Calculated properties

PBEsol gives CaNi2Ge2 (I4/mmm) (using the CaNi2Si2 cell parameters) a density of states within about 0.2 eV of the Fermi energy of 0.593 states/eV per atom, a direction-averaged Drude plasma frequency of 5.461 eV, an ab-plane unscreened plasma frequency of 5.389 eV, an intraband plasma energy for polarisation parallel to the c axis of 5.602 eV, a ρ_0λ averaged over transport directions of 9.162 10⁻¹⁶ Ω m² and a basal-plane ρλ of 8.660 10⁻¹⁶ Ω m².
LDA gives WS2 (P6_3mc) a density of states within about 0.2 eV of the Fermi energy of 0.356 states/eV per atom.
PBE gives HfZrSi2 (Pmc21) a density of states within about 0.2 eV of the Fermi energy of 0.250 states/eV per atom.
PBE+D3(BJ) gives HfTe2 (P-3m1) a density of states within about 0.2 eV of the Fermi energy of 0.294 states/eV per atom and an avg. Fermi velocity v_F of 5.107 10⁵ m/s.